First-principles data

r2SCAN gives the monoclinic CaWB3(0 0 1) surface [P21/m, no. 11] (outermost layer B, subsurface B) a work function Φ of 4.43 eV.
r2SCAN+rVV10 with HSE06 band edges predicts that O on As's site in K2Mg2AsP [P4mm] has a number of unpaired electrons per defect of charge +1 of 0.00 and a number of unpaired electrons per defect of charge 0 of 1.
r2SCAN+U predicts that the spinel cadmium iron oxide(3 1 1) surface [Fd-3m, no. 227] (outermost layer a half layer of Fe, subsurface 2 O) has an E − E_VBM of occupied surface states of 0.44 eV, a lowest empty surface level below the bottom of the conduction band of 0.88 eV and a mean of the two principal surface stresses (tension positive) of 1.7 N/m.
r2SCAN+rVV10 gives the (10-11) surface of InGeTe2 [R-3m] (ending in In over Te and, on the other side, ending in Te over Ge) a mean E_surf of 0.43 J/m^2 and a half the trace of the mean surface stress tensor (tensile positive) of 0.5 N/m.
r2SCAN gives the (110) surface of CrB-type LaGa [Cmcm] (ending in La over Ga) a mean of the two principal surface stresses (tension positive) of 0.3 N/m.
r2SCAN+rVV10 with HSE06 band edges predicts that Te on Zn's site in ZnAl2Te4 [I-4] has a zero-phonon line for hole capture in charge state -1 of 1.49 eV, a structural relaxation energy after a defect of charge -1 captures a hole of 0.67 eV, an average phonon energy for hole capture in charge state -1 of 13 meV, a crossing-point barrier for nonradiative multiphonon hole capture by the center in charge state -1 of 0.25 eV, a luminescence peak if a centre of charge -1 captures a hole radiatively of 0.82 eV and a 300 K emission peak width (FWHM) for capture of a VBM hole by the -1 charge state of 0.44 eV.
r2SCAN+rVV10 gives a neutral hydrogen vacancy (V_H) in tetragonal La2Nd2H [P4/mmm, no. 123] (H-rich chemical potentials) a formation enthalpy of 1.23 eV.
r2SCAN predicts that the (011) surface of orthorhombic NiGe [Pnma] (ending in Ge over Ni) has a work function Φ of 4.75 eV.
r2SCAN with HSE06 band edges predicts that the oxygen self-interstitial (O_i) in monoclinic Na2Te2O5 (sodium ditellurite) [C2/c, no. 15] (remark: further charges may be stable) has a (−/2−) level relative to the valence band maximum of 2.73 eV and a (−/2−) level's depth below the conduction band minimum of 1.36 eV.
r2SCAN+U gives the cubic Rb2NaMoF6(1 1 1) surface [Fm-3m, no. 225] (outermost layer a half layer of Na, subsurface RbF3, from the bulk band edges) an E_vac − E_CBM of -0.74 eV.
r2SCAN+rVV10 predicts that CoPt2Te6 [C2/m] has an exfoliation energy normalised by in-plane area of 27.7 meV/Å², an exfoliation energy of 122 meV per atom, an exfoliation energy from a more stable stacking of 35.1 meV/Å², a Fermi-level DOS of the isolated layer of 0.27 per eV per atom and a monolayer WF of 5.03 eV.
r2SCAN predicts that a self-trapped electron in AlVO4 [C2/m] has a trapping energy E_trap of 0.48 eV, a level position below the CBM of 1.21 eV, a lattice deformation energy of 0.73 eV and a hopping activation energy Ea of 0.20 eV.
r2SCAN with HSE06 band edges predicts that a magnesium-on-aluminum substitution (Mg_Al) in dmitryivanovite (calcium monoaluminate) (Wyckoff 4e, x = 0.3, y = 0.1, z = 0.89) has a 300 K emission peak width (FWHM) for capture of a CBM electron by the 0 charge state of 0.83 eV.
r2SCAN predicts that a random alloy of Mo1.25V3.75Si3 [I4/mcm] has a mean atomic volume of 13.2 Å³ per atom.
r2SCAN+rVV10 predicts that a small electron polaron in orthorhombic CsCuS4 [P212121, no. 19] has a trapping energy E_trap of 0.94 eV, a level position below the CBM of 1.62 eV, a lattice deformation energy of 0.68 eV and a hopping activation energy Ea of 0.04 eV.
r2SCAN predicts that the (110) surface of Ag2GaAlS4 [I-4] (ending in S over AgGa, from the bulk band edges) has an E_vac − E_CBM of 4.19 eV.
r2SCAN gives the (110) surface of Mg3Nb2O8 [C2/m] (ending in half a plane of Mg over O, O, Mg and Nb, from the bulk band edges) an ionisation energy of 6.26 eV.
HSE06 gives the germanium–nitrogen complex (Ge_Al–N_O) in alpha-aluminium oxide (remark: Ge_Al–N_O(+4) may not be converged; shallow levels aren't counted) a maximum stable charge of 4 e.
r2SCAN on a learned potential's paths gives S_i diffusion in rhombohedral BiScS3 [R3c, no. 161] (path: the easiest that leads in all three directions) a 3D migration barrier of 0.53 eV.
r2SCAN gives the cubic Mg3W2Al18(1 1 0) surface [Fd-3m, no. 227] (outermost layer a half layer of Al, subsurface a half layer of MgW, 2 Al, 2 Al, a half layer of Al and Mg2WAl4) a shift of the outer Al atoms toward the vacuum, relative to the slab midplane of -0.23 Å.
r2SCAN+rVV10 predicts that the monoclinic CsOH·3H2O(1 0 -1) surface [P21/c, no. 14] (outermost layer H, subsurface CsH, from the bulk band edges) has an ionisation energy of 5.99 eV.
r2SCAN gives the monoclinic BaCu(SeO3)2(0 1 0) surface [C2/c, no. 15] (outermost layer a half layer of O, subsurface a half layer of O and 2 O) a surface formation energy of 0.50 J/m^2.
HSE06 gives the beryllium–hydrogen complex (Be_Si–H_i) in 4H-carborundum (remark: shallow levels aren't counted) a maximum stable charge of 0 e and a most negative thermodynamically stable charge state of -1 e.
r2SCAN predicts that the orthorhombic Sr3Au4Sn4(1 0 0) surface [Immm, no. 71] (outermost layer Sr3Au4Sn4, subsurface Sr3Au4Sn4) has a surface formation energy of 0.70 J/m^2.
r2SCAN gives the tetragonal GdMn4Al8(1 0 0) surface [I4/mmm, no. 139] (outermost layer Al, subsurface Al and 4 Mn) a work function Φ of 4.37 eV.
r2SCAN+rVV10 gives the tetragonal BaMg2Bi2(1 0 1) surface [I4/mmm, no. 139] (outermost layer a half layer of Ba, subsurface Mg) a surface formation energy of 0.69 J/m^2.
HSE06 predicts that the monoclinic AgCd2GaSe2S2(0 1 0) surface [Cm, no. 8] (outermost layer AgCd2GaSe2S2, subsurface AgCd2GaSe2S2, from the bulk band edges) has an E_vac − E_CBM of 4.95 eV.
HSE06 gives the fluorine–hydrogen complex (F_O–H_i) in monoclinic hafnium dioxide an Eb ((F_O–H_i) (q = +2) from F_O (q = +1) + H_i (q = +1), energy released on pairing) of -0.14 eV, an Eb ((F_O–H_i) (q = 0) from F_O (q = +1) + H_i (q = -1), energy released on pairing) of 0.43 eV and an Eb ((F_O–H_i) (q = -2) from F_O (q = -1) + H_i (q = -1), energy released on pairing) of 0.56 eV.
r2SCAN+rVV10 predicts that the tetragonal Hf3Te2(0 0 1) surface [I4/mmm, no. 139] (outermost layer Te, subsurface Hf) has a work function Φ of 4.09 eV.
r2SCAN predicts that the orthorhombic La2Rh3Al9(1 1 0) surface [Cmcm, no. 63] (outermost layer Al, subsurface LaRh2Al5) has a surface formation energy of 1.56 J/m^2.
r2SCAN predicts that the rhombohedral Zr5C4(10-14) surface [R-3m, no. 166] (outermost layer Zr (out of ZrC), subsurface C (out of ZrC), Zr (out of ZrC), C (out of ZrC) and Zr) has a shift of the outer Zr atoms toward the vacuum, relative to the slab midplane of -1.03 Å.
r2SCAN gives the hexagonal Zr5Pt3(10-11) surface [P63/mcm, no. 193] (outermost layer a half layer of ZrPt, subsurface Zr) a surface formation energy of 1.83 J/m^2.